DFT results

With hybrid DFT (HSE06), we obtain for Ni adatom on free-standing monolayer 2H-WSe2 (remark: such sites, shapes and spins missed their lab check) an elevation of the nickel atom above the sheet's outer plane of atoms with charge 0 of 0.97 Å and a Bader charge of the Ni atom in charge state 0 of 0.13 e. Calculations on free-standing GaS monolayer with an Ni adatom with hybrid DFT (HSE06) (remark: such sites, shapes and spins missed their lab check) yield an elevation of the nickel atom above the sheet's outer plane of atoms with charge +1 of 1.17 Å, a Bader charge of the Ni atom in charge state +1 of 0.60 e, a total spin moment, charge state 0 of 0.0 μB, a shortest Ni–S interatomic distance at charge 0 of 2.20 Å, a Bader charge of the Ni atom in charge state 0 of 0.08 e and a total spin moment, charge state -1 of 1 μB.